At the DFT (r2SCAN) level, neutral antisite tungsten on the molybdenum sublattice in WMoGe₂Si₂ (Amm2) (supercell size: 36 atoms, reference: pure elements) shows a formation energy of 0.59 eV.